Calculated properties

At the HISS level, a Ge dopant on a Ga site (Ge(Ga)) in tetragonal Pt2AgGa (P4/mmm, no. 123) (on 1 of 8 sublattice sites) shows a density of states N(E) averaged over approximately EF ± 0.4 eV of 0.196 states/eV per atom.
At the HISS level, monoclinic TaNb2Mo5C8 (Pm, no. 6) shows a density of states N(E) averaged over approximately EF ± 0.4 eV of 0.374 states/eV per atom.
At the DFT (r2SCAN) level, CuIrCl6 (C2/m) shows a density of states N(E) averaged over approximately EF ± 0.4 eV of 0.433 states/eV per atom, a degree of spin polarisation around EF of -56.05 % and a largest single-site spin moment (m_max) of 0.564 μB.
According to optB88-vdW, a neutral Sr vacancy (V(Sr)) (site 2 of 2) in trigonal Sr3TiAl2O9 (P-3m1, no. 164) (calculated in a cell of 45 atoms) has a density of states N(E) averaged over approximately EF ± 0.4 eV of 0.689 states/eV per atom.
According to MS1, orthorhombic Ti3GaC (Cmmm, no. 65) has a density of states N(E) averaged over approximately EF ± 0.4 eV of 0.631 states/eV per atom.
According to hybrid DFT (HSE06), a neutral Si vacancy (V(Si)) (site 4 of 4) in monoclinic Nb4IrPd3Si4 (Pm, no. 6) (calculated in a cell of 24 atoms) has a density of states N(E) averaged over approximately EF ± 0.4 eV of 0.375 states/eV per atom.
According to SOGGA11, a Sb dopant on a Sn site (Sb(Sn)) in hexagonal NbNiSn (P6_3/mmc, no. 194) (on 1 of 12 sublattice sites) has a density of states N(E) averaged over approximately EF ± 0.4 eV of 0.985 states/eV per atom.
According to MS-PBEl, orthorhombic TiV3S8 (Immm, no. 71) has a density of states N(E) averaged over approximately EF ± 0.4 eV of 0.644 states/eV per atom.
According to DFT (PBEsol), cubic Ca3Ru4Ge4 (I-43m, no. 217) has a density of states N(E) averaged over approximately EF ± 0.4 eV of 0.538 states/eV per atom.
According to r2SCAN+rVV10, triclinic HfZr3Fe4Cu2 (P1, no. 1) has a density of states N(E) averaged over approximately EF ± 0.4 eV of 0.991 states/eV per atom and a formation energy referenced to the C2/c phases of Zr2Fe2Cu and Hf2Fe2Cu of 0.782 meV/atom.
At the DFT (PBEsol) level, an Au dopant on a Ni site (Au(Ni)) in tetragonal Co2Pt3Ni (P4/mmm, no. 123) (12.5% Au doping) shows a density of states N(E) averaged over approximately EF ± 0.4 eV of 1.201 states/eV per atom, a degree of spin polarisation around EF of -45.52 %, a net spin magnetic moment per cell of 44.46 μB and a largest single-site spin moment (m_max) of 1.958 μB.
At the LAK level, a neutral Ga antisite on the Mg site (Ga(Mg)) (site 4 of 5) in tetragonal Mg14GaSn (P4/mmm, no. 123) (calculated in a cell of 32 atoms) shows a density of states N(E) averaged over approximately EF ± 0.4 eV of 0.384 states/eV per atom.
According to r2SCAN+SOC, a Sc dopant on a Lu site (Sc(Lu)) in hexagonal LuCo3B2 (P6/mmm, no. 191) (on 1 of 6 sublattice sites) has a density of states N(E) averaged over approximately EF ± 0.4 eV of 0.559 states/eV per atom.
At the hybrid DFT (HSE06) level, Zr substituting for Sr in SrNiSn3 (I4mm) (1 in 5) shows a density of states N(E) averaged over approximately EF ± 0.4 eV of 0.324 states/eV per atom.
According to r2SCAN+SOC, Au substituting for Pd (11-fold site) in BaPd4B (Pnma) (1 in 16) has a density of states N(E) averaged over approximately EF ± 0.4 eV of 0.297 states/eV per atom.
At the DFT (PBEsol) level, a Cu dopant on a Rh site (Cu(Rh)) (8-fold site) in rhombohedral Sc3Rh4Ga (R-3m, no. 166) (on 1 of 16 sublattice sites) shows a density of states N(E) averaged over approximately EF ± 0.4 eV of 0.412 states/eV per atom.
At the r2SCAN+SOC level, a neutral Ca-on-Pt antisite (13-fold site) in Ba2CaPt7B2 (C2/m) (36-atom cell) shows a density of states N(E) averaged over approximately EF ± 0.4 eV of 0.290 states/eV per atom.
At the DFT (PBEsol) level, a Sn dopant on a Ga site (Sn(Ga)) in rhombohedral Hf2GaC (R3m, no. 160) (on 1 of 7 sublattice sites) shows a density of states N(E) averaged over approximately EF ± 0.4 eV of 0.331 states/eV per atom.
At the r2SCAN+rVV10+SOC level, a Ge dopant on an Al site (Ge(Al)) in hexagonal MgV4AlC2 (P-6m2, no. 187) (on 1 of 4 sublattice sites) shows a density of states N(E) averaged over approximately EF ± 0.4 eV of 0.627 states/eV per atom.
According to DFT (PBEsol), the neutral H interstitial (H(i)) in trigonal Ni3Cu2Al (P-3, no. 147) (calculated in a cell of 36 atoms) has a density of states N(E) averaged over approximately EF ± 0.4 eV of 0.814 states/eV per atom.
According to hybrid DFT (HSE06), a neutral Pt vacancy (next to 3 Pt) in La2Pt3Sn (P63/mmc) (36-atom cell) has a density of states N(E) averaged over approximately EF ± 0.4 eV of 0.505 states/eV per atom.
According to DFT (r2SCAN), trigonal CuMo7N8 (P3m1, no. 156) (widely separated impurity pair) has a density of states N(E) averaged over approximately EF ± 0.4 eV of 0.424 states/eV per atom and a pair association energy (negative favors association) of 0.173 eV.
According to TM, AlB2-type VB2 has a density of states N(E) averaged over approximately EF ± 0.4 eV of 0.389 states/eV per atom.
At the mBEEF level, Cd substituting for Au in PdAuSn (I4mm) (1 in 9) shows a density of states N(E) averaged over approximately EF ± 0.4 eV of 0.369 states/eV per atom.
At the OFR2 level, a neutral Ag vacancy (V(Ag)) in rhombohedral Ag2Al3 (R-3m, no. 166) (calculated in a cell of 35 atoms) shows a density of states N(E) averaged over approximately EF ± 0.4 eV of 0.322 states/eV per atom.
According to DFT (r2SCAN), monoclinic Nb2Ti3C5 (C2/m, no. 12) has a density of states N(E) averaged over approximately EF ± 0.4 eV of 0.273 states/eV per atom.
At the SG4 level, a La dopant on a Ba site (La(Ba)) (5-fold site) in hexagonal Ba5Al5Si (P-6m2, no. 187) (on 1 of 15 sublattice sites) shows a density of states N(E) averaged over approximately EF ± 0.4 eV of 0.474 states/eV per atom.
According to DFT (PBEsol), orthorhombic Mo2AlSiGe2 (Amm2, no. 38) has a density of states N(E) averaged over approximately EF ± 0.4 eV of 0.401 states/eV per atom and a formation energy referenced to the I4mm phases of MoAlGe and MoSiGe of -13.88 meV/atom.
At the DFT (r2SCAN) level, the neutral H interstitial (H(i)) in tetragonal Ba2SnBi2 (P4/mbm, no. 127) (calculated in a cell of 30 atoms) shows a density of states N(E) averaged over approximately EF ± 0.4 eV of 0.428 states/eV per atom.
At the HSEsol level, trigonal HfV3Ga2N2 (P3m1, no. 156) shows a density of states N(E) averaged over approximately EF ± 0.4 eV of 0.437 states/eV per atom.
At the r2SCAN+SOC level, a neutral Mg antisite on the Zn site (Mg(Zn)) in tetragonal MgLaPd2Zn (I-4m2, no. 119) (calculated in a cell of 25 atoms) shows a density of states N(E) averaged over approximately EF ± 0.4 eV of 0.472 states/eV per atom.
At the HSE12s level, hexagonal Hf3Ti2In3 (P6_3/mcm, no. 193) shows a density of states N(E) averaged over approximately EF ± 0.4 eV of 0.771 states/eV per atom.